Compound	Space group	Theory	Remark	Result
WNbCN	Amm2	DFT (PBEsol)	-	electron-phonon coupling constant λ 0.104; electrons' mean free path at 300 K 29.55 nm
HgSbAs	P3m1	r2SCAN meta-GGA	without LO-TO splitting	highest zone-center phonon frequency 195 cm⁻¹
titanium ruthenium boride (Ti2Ru6B)	Fm-3m	HSE06 hybrid DFT	-	lowest optical phonon at the zone centre (negative if imaginary) 76.70 cm⁻¹
Sc4O4IBr3	Cm	rVV10	-	highest zone-centre vibration of the computed cell 579.6 cm⁻¹